Computed values

* VRuCo2 (P4/mmm): HSE12s (remark: without LO-TO splitting) top optical phonon 294 cm⁻¹
* WAl4 (I4/m, no. 87): GGA-PBEsol volume 15 Å³ per atom